DFT results

compound; space group; case; measured; functional; remark; result
Sr3Fe2O5Br2; I4/mmm; +1% biaxial strain in the (001) plane; -; optB88-vdW; not the ground state; computed band gap 0.00 eV
BN; P-6m2, no. 187; -; -; GFN1-xTB (tight binding); -; lowest zone-centre optic mode frequency (negative when imaginary) 10.18 cm⁻¹
Si2GeN4; P21/m, no. 11; -; -; PET-OMat-S+D3(BJ) (machine-learned potential); -; cell volume per atom 11.1 Å^3/atom
Ti2CN; R-3m, no. 166; biaxially strained by -1% in the (0001) plane; -; CHGNet 0.3.0 (machine-learned potential); -; cell volume per atom 9.8 Å^3/atom
GeSb2Te4; R-3m, no. 166; biaxially strained by +0.5% in the (0001) plane; -; WC; -; "strain energy 0.328 meV atom⁻¹; average of the two in-plane principal stresses (tension taken as positive) 0.265 GPa"
zincblende ZnTe; -; -; bulk modulus = 51 GPa (cubic ZnS type, mean cation polyhedral modulus, equals crystal's by symmetry); PET-OMAD-S+D3(BJ) (machine-learned potential); -; K0 54 GPa
SnGe3O8; C2/m, no. 12; -; -; PET-OMAD-S+D3(BJ) (machine-learned potential); -; cell volume per atom 9.9 Å^3/atom
Au3InSb; P2/m, no. 10; ε_[001] = +3%, uniaxial; -; vdW-DF-cx; -; computed band gap 0.00 eV